Simulation summary

[PBEsol] Cd4MgS3Te2 (Cm) (remark: doubtful): mh* (harmonic average over directions) = 0.266 m_0
[PBEsol] wolframite-type NbGaO4: lowest zone-centre optic mode frequency (negative when imaginary) = 135.7 cm-1, mean high-frequency relative permittivity = 5.494, mean long-wavelength refractive index = 2.344
[TPSS] YO2 (Fm-3m): electronic DOS in a window of about ±0.2 eV centered on the Fermi energy = 1.499 states/eV per atom, mean Fermi speed = 2.150 10⁵ m/s
[PET-OMat-S (machine-learned potential)] ZnAg2Br2I2 (P1) (remark: without LO-TO splitting): highest-frequency Γ mode without LO–TO splitting = 189 cm-1
[HSE06] Sn2Ir2Mg (P-3m1): theoretical band-gap energy = 0.0 eV
[PET-OMat-S (machine-learned potential)] Co4Pd (I4/m) (remark: without LO-TO splitting): highest-frequency Γ mode without LO–TO splitting = 239 cm-1
[HSE06+D3(BJ)] C14H10In2Cl4O4 (P-1): theoretical lowest direct band-gap energy E_dir = 4.367 eV
[PET-OMAD-S (machine-learned potential)] Al2Ir3Ta (P63/mmc): elastic modulus C44 = 94.89 GPa, Voigt-Reuss-Hill Poisson ratio ν_VRH = 0.309, polycrystalline longitudinal elastic wave velocity vl = 4.987 km s⁻¹, polycrystalline transverse sound velocity = 2.620 km s⁻¹, θD from elastic constants = 355.9 K